Q: What does r2SCAN on r2SCAN+rVV10 geometries give for intact adsorbed CoCp(CO)2 on dried amorphous SiO2 substrate with exposed, strained silicon sites and 1.4 × 10¹⁴ free OH groups per cm² (adsorbed at an areal density of 0.69/nm²) (remark: one small patch, and a learned potential made the glass; the surface is metastable, as it has a lower form; at best metastable, as a reacted form is lower)?
A: The vacuum level (VL) shift due to the adsorbate, referenced to the adsorbate-free surface is -1.08 eV.

Task: estimate the RPBE on rescaled r2SCAN geometries result for a free-standing 0.64 nm diameter [2-1-10] nanowire of Re in P63/mmc (6 atoms per repeat, 300 K, current along the wire) (remark: not checked against measurements).
Answer: ballistic conductance G_b 5.57 G₀, conductance per unit cross-section in the ballistic limit 1.33 ×10¹⁵ S/m², ballistic conductance per unit area relative to bulk 1.21 and ratio of electrical conductivity to that of the bulk for a common constant relaxation time 1.07

Task: estimate the r2SCAN meta-GGA result for W in No. 223 (A15, [110](001) shear, all other σ_ij = 0) (remark: the structure may change to another form before the highest stress; past the first instability in r2SCAN).
Answer: ΔV/V_0 at shear strain γ = 29.8% 2.1 %, ΔV/V_0 at shear strain γ = 31.5% 2.4 %, ΔV/V_0 at shear strain γ = 35% 2.9 %, ΔV/V_0 at shear strain γ = 38.5% 3.6 %, ΔV/V_0 at shear strain γ = 42% 4.3 % and ΔV/V_0 at shear strain γ = 43.8% 4.6 %

Q: What does B3LYP-D4/C-PCM give for the aqueous GeH2(OH)-SiH3 + HF + H3O⁺ reaction (Ge–Si cleavage, SiGe cluster model) (3 additional explicit water molecules, 1 M preassociated etchant, direct pathway without adduct formation) (remark: this method missed its lab check; ωB97M-V's barriers for Ge and SiGe are far above those from measured etch rates)?
A: The Gibbs free energy at 25 °C of the upper point relative to the lower point (points taken from the ωB97M-V barrier) is 177.2 kJ/mol.

Task: estimate the PBE0-D3(BJ)//ωB97X-D3(BJ) result for the gas-phase ligand exchange Al(C2H5)2(CH3) + Al(CH3)3 → Al(C2H5)(CH3)2 + Al(C2H5)(CH3)2 (remark: not checked against measurements).
Answer: enthalpy of reaction at 298 K -0.3 kJ/mol

Q: What does HISS give for the H interstitial near the amorphous SiO2/monolayer MoS2 interface (0.4 Å into the monolayer MoS2 from interface 1, bonded to 1 O at charge +1, bonded to 1 S at charge -1, Fermi level at the VBM of monolayer MoS2, against H2 molecules) (remark: one site in one model; not checked against measurements)?
A: The formation energy (q = 0) is 1.48 eV and the formation energy (q = -1) is 3.37 eV.

Task: estimate the HSE06 hybrid DFT result for the NV center in diamond (C) (net spin moment: 2 μB for charge -1, 1 μB for charge -2) (remark: such values missed their lab check).
Answer: emission FWHM at 0 K for electron capture in charge state -1 0.22 eV and FWHM at 0 K of the luminescence from hole capture by a centre of charge -2 0.22 eV

Task: estimate the r2SCAN+rVV10 result for an unsupported 4-cation-layer slab model of the rutile (P42/mnm) GeO2 (110) surface (2×1 cell (36 Å²), 1 O on each side, each exchanged for 2 F) (remark: not checked against measurements).
Answer: average bond length in cation layer 1 from the surface (averaged over both surfaces) 1.873 Å and average bond length in cation layer 2 from the surface (averaged over both surfaces) 1.887 Å

Q: What does harmonic transition-state theory on RPBE//rev-vdW-DF2 give for the reaction Ru(EtCp)2* → Ru(cyclo[C(CHCH3)CHCHCHCH])(EtCp)* + H* on Ru(0001) precovered with 7.5 CO per nm² (1.59 nm² surface supercell) (remark: may be too fast, as any rise to the separated fragments isn't counted; the reactant is unbound in this method, so this means little)?
A: The base-10 logarithm of the forward reaction rate constant in s⁻¹ at 200 °C is 4.7, the base-10 logarithm of the forward reaction rate constant in s⁻¹ at 300 °C is 6.1 and the base-10 logarithm of the forward reaction rate constant in s⁻¹ at 400 °C is 7.2.

Task: estimate the G0W0@ωB97X-D3(BJ)//ωB97X-D3(BJ) result for gaseous CoCl(NH2) (name: amidochlorocobalt) (remark: not checked against measurements).
Answer: vertical ionization energy from occupied level 1 (counted from the HOMO, degenerate levels as one) 9.8 eV, vertical ionization energy from occupied level 2 (counted from the HOMO, degenerate levels as one) 10.0 eV, vertical ionization energy from occupied level 3 (counted from the HOMO, degenerate levels as one) 10.1 eV, vertical ionization energy from occupied level 4 (counted from the HOMO, degenerate levels as one) 10.8 eV, vertical ionization energy from occupied level 5 (counted from the HOMO, degenerate levels as one) 11.1 eV and vertical ionization energy from occupied level 6 (counted from the HOMO, degenerate levels as one) 11.1 eV

Q: What does HSE06 hybrid DFT give for a Ba substitutional on Ge in α-GeSe?
A: The Ba–Se nearest-neighbour bond length for charge 0 is 3.11 Å and the off-centre displacement of the Ba atom at charge 0 is 0.57 Å.

Task: estimate the transition-state theory on PBEsol with r2SCAN+rVV10's prefactor result for a single In adatom at a close-packed step of Cu(100) (remark: the same calculation in r2SCAN+rVV10 missed its lab check on barriers).
Answer: intralayer hop rate per path on the terrace, 25 °C 5.5e+07 s⁻¹, intralayer hop rate per path on the terrace, 100 °C 4.6e+08 s⁻¹, intralayer hop rate per path on the terrace, 250 °C 5.1e+09 s⁻¹ and intralayer hop rate per path on the terrace, 400 °C 1.9e+10 s⁻¹

Q: What does PBEsol on HSE06 geometries give for substitutional Co in Ge (at the measured lattice, charge -2, spin 3/2, about Td symmetry, nucleus: Ge with 4 Ge at 2.44 to 2.45 Å, 6.18 Å from the atom with the most spin, mean of 12 alike)?
A: The site spin magnetisation (Voronoi-cell integration) is 0.020 electrons.

Q: What does r2SCAN ΔSCF give for an O atom (of a hydroxyl; neighbours Zn at 1.98 Å (which has 4 O), Zn at 2.15 Å (4 O), In at 2.16 Å (5 O); H at 0.979 Å; 0.98 Å from the defect) at interstitial H (charge -1; as a hydroxyl; nearest metals Zn at 2.3 Å, Zn at 2.4 Å, Zn at 2.5 Å, In at 2.9 Å and Zn at 2.9 Å) in amorphous indium gallium zinc oxide with an atomic ratio of In:Ga:Zn = 5:1:6 (remark: a learned potential made the glass; it may ionize in a larger cell; metals trap two of the electrons, and in HSE06 such forms are almost never as stable as charge +1; includes a lasting rearrangement of the glass; without the cell's charged background, about 0.2 eV higher per unit of positive charge)?
A: The O 1s core-level binding energy shift relative to the O average in the defect-free film is 1.20 eV.

Q: What does LAK ΔSCF on r2SCAN geometries give for a Ga atom (with a share of the trapped electrons; neighbours O at 1.86, 1.87 and 1.99 Å; nearest metal Zn at 2.44 Å; 2.39 Å from the defect) at interstitial H (charge -1; as a hydroxyl; nearest metals Ga at 2.4 Å, Zn at 2.5 Å, Zn at 2.5 Å, Zn at 2.7 Å and Zn at 2.7 Å) in a-Ga-Zn-O (cation ratio Ga:Zn = 1:2) (remark: not checked against measurements; a learned potential made the glass; metals trap two of the electrons, and in HSE06 such forms are almost never as stable as charge +1; includes a lasting rearrangement of the glass; without the cell's charged background, about 0.2 eV higher per unit of positive charge)?
A: The Ga 2p core-level binding energy shift relative to the Ga average in the defect-free film is -0.57 eV.

Task: estimate the transition-state theory on RPBE with PBEsol's prefactor result for a lone Cr adatom at a square-microfaceted A step on Rh(111) (remark: the same calculation in r2SCAN+rVV10 missed its lab check on barriers).
Answer: single-path rate of adatom descent at the step via the hopping mechanism at 25 °C 240000 s⁻¹, single-path rate of adatom descent at the step via the hopping mechanism at 100 °C 6.5e+06 s⁻¹, single-path rate of adatom descent at the step via the hopping mechanism at 250 °C 2.9e+08 s⁻¹ and single-path rate of adatom descent at the step via the hopping mechanism at 400 °C 2.3e+09 s⁻¹

Q: What does HISS give for a Si vacancy with extra H near the interface of a-SiO2 deposited on a-InGaZnO4 (z = 1.8 Å into amorphous SiO2, with z = 0 at interface 1) (remark: one site in one model; the defect moves or rebonds away from this site; includes a wider rearrangement of the stack; an unsure charge correction; the passivant doesn't stay bonded at the defect; not checked against measurements)?
A: The binding energy E_b referenced to an isolated H atom, positive for a bound state, with the defect charge unchanged at -3 is 5.87 eV.

Q: What does PBEsol ΔSCF on r2SCAN+rVV10 geometries give for a Ru atom (bonded to 7 C, and to O of the surface) of intact adsorbed Ru(EtCp)2 on bare monoclinic HfO2(001) (coverage 0.95 per nm²) (remark: its lab check passed, but had no case like this; the surface is metastable, as it has a lower form; partly dissociated, with a bond stretched by over 18%; its calibration, in a metal, may not carry over; a bond of the surface opens; less sure for a transition metal in a compound)?
A: The Ru 3d5/2 binding energy (referenced to the vacuum level of the adsorbate-free surface, calibrated to one measured line) is 285.88 eV.

Task: estimate the DFT (PBEsol) result for orthorhombic antipolar HfO2 (space group No. 61, Pbca) containing gallium on 9.38% and phosphorus on 9.38% of its cation sites (unstressed, disorder represented by a single Hf26Ga3P3O64 quasirandom cell) (remark: not checked against measurements).
Answer: energy referenced to the monoclinic P2_1/c phase 164.6 meV per formula unit

Q: What does LAK ΔSCF on r2SCAN geometries give for an In atom (neighbours O at 2.06, 2.06, 2.06, 2.09 and 2.25 Å; nearest metal Ga at 3.05 Å) in amorphous In-Ga-Zn oxide (In:Ga:Zn = 5:1:3) (defect-free, quenched sample 6) (remark: not checked against measurements; a learned potential made the glass)?
A: The In 3d core-level binding energy shift relative to the In average in the defect-free film is -0.13 eV.

Q: What does r2SCAN+rVV10 on r2SCAN geometries give for one impact of a neutral 25 eV Ar atom on Cl/Si0.5Ge0.5(100)-(2×1) at a coverage of 1 Cl per dimer atom (incident along the surface normal, aim point 0.1 Å from the topmost Si, trajectory 0.64 Å from Cl (1.9 Å above the top) and 0.10 Å from a top Si, T = 0 K, at peak force on the projectile) (remark: not checked against measurements; one trajectory, not a mean)?
A: The system potential energy measured from that of the unperturbed target and the free projectile is 11.45 eV.

Task: estimate the r2SCAN+rVV10 result for initially bare 4H-SiC(11-20), after adsorbing 11.2 H per nm² (1.07 nm² cell).
Answer: back bonds broken per computational cell 0

Q: What does HSE06 hybrid DFT give for a defect pair of substitutional Au and an O interstitial defect in Si (net spin moment: 1 μB for charge 0, 0 μB for charge -1) (remark: from an extrapolated curve; such barriers missed their lab check, and real ones can be far lower)?
A: The classical hole capture barrier at charge -1 from the configuration coordinate diagram is 0.75 eV.

Q: What does LAK on r2SCAN geometries give for an O atom (bonded to 2 Ga and 1 Zn; 2.30 Å from the defect) at interstitial H (charge -1; as H on metal; nearest metals Ga at 1.5 Å, Zn at 2.1 Å, Ga at 2.5 Å, Ga at 2.8 Å and Ga at 2.9 Å) in a-Ga-Zn-O (cation ratio Ga:Zn = 5:1) (remark: such values missed their lab check; a learned potential made the glass; usually not the lowest form at this charge)?
A: The ¹⁷O quadrupolar coupling constant C_Q is 4.88 MHz.

Q: What does DFT-LDA give for perovskite-phase BaZrO3 with 2 sodium substituted for barium and 1 oxygen vacancy for every 8 formula units (most favourable arrangement found, vanishing stress tensor, Pmm2, pseudocubic setting with a ≤ b ≤ c) (remark: not checked against measurements; its symmetry isn't settled; includes local shifts around the defects)?
A: The average polar displacement of Zr along a is 0.024 Å, the mean Zr polar displacement along the b axis is 0.000 Å and the mean polar off-centring of zirconium along the c axis is 0.000 Å.

Task: estimate the r2SCAN+rVV10 result for I41/amd TiO2 (anatase) as a freestanding (101) slab 6 cation layers thick ((2×1) slab cell, clean, 1 La-for-Ti and 1 F-for-O substitutions per 39 Å² surface unit cell, dopants in the subsurface cation layer (second from the surface)) (remark: not checked against measurements).
Answer: solution energy (taking up hexagonal La2O3 and HF and giving off rutile TiO2 and H2O) 0.698 eV per La and E_vac offset change vs. undoped film (dopant-side face − far face) -0.65 eV

Task: estimate the r2SCAN on rescaled PBEsol geometries result for a free-standing 0.73 nm diameter [100] nanowire of Ni in No. 225 (14 atoms per period) (remark: a lower magnetic state may have been missed).
Answer: N(E_F) 1.02 states/(eV atom)

Q: What does r2SCAN + one-dimensional multiphonon theory with HSE06 coupling give for a Se substitutional on O in bixbyite In2O3 in No. 206 (net spin moment: 1 μB for charge +1, 0 μB for charge 0) (remark: one charge is never the lowest (negative U); other routes probably dominate; such values missed their lab check badly, and real capture can be far faster)?
A: The electron capture cross-section σ_n at 300 K via direct multiphonon emission, defect charge q = +1 before capture is 2.5e-15 cm².

Task: estimate the r2SCAN meta-GGA result for an O atom (bonded to 1 In and 2 Ga; 2.46 Å from the defect) at an O vacancy holding two H (charge 0; as two H on metals; the missing O was bonded to 2 In, 1 Ga and 1 Zn; nearest metals In at 2.0 Å, In at 2.2 Å, Ga at 2.3 Å, Zn at 2.8 Å and Ga at 3.3 Å) in amorphous indium gallium zinc oxide with an atomic ratio of In:Ga:Zn = 3:1:2 (remark: such values missed their lab check; a learned potential made the glass; includes a lasting rearrangement of the glass).
Answer: ¹⁷O quadrupolar coupling constant C_Q 3.68 MHz and EFG tensor asymmetry 0.48

Task: estimate the DD-RSH-CAM result for a C substitutional on O in alpha-Ga2O3 in No. 167.
Answer: C–O nearest-neighbour bond length for charge +6 1.26 Å and off-centre displacement of the C atom at charge +6 1.32 Å

Q: What does DD-PBE0 on HSE06 geometries give for a defect pair of a N substitutional on O and a Ti substitutional on Mg in MgO (charge 0, spin 1/2, about C4v symmetry, nucleus: Ti with 1 N at 1.89 Å and 5 O at 2.13 to 2.20 Å, part of the defect and with the most spin) (remark: transition-metal guests' couplings missed their lab check; the orbital term is left out, and may be large)?
A: The axial component of the ⁴⁷Ti hyperfine tensor, (A∥ − a_iso)/2 is 17.2 MHz.

Task: estimate the ωB97M-V/SMD//B3LYP-D4 result for the first saddle point on the pathway for aqueous-phase Si–N cleavage by HF in a SiF3–NHSiH3 cluster representing silicon nitride (2 further explicit waters, etchant at 1 mol/L, associative path; at this point: Si-F forms and H transfer).
Answer: Wiberg bond index of the Si–N bond to the leaving group 0.85, IAO net charge q(Si) of the central atom 2.04 e, IAO charge on the leaving N -1.21 e and Wiberg index of the developing Si···F bond 0.14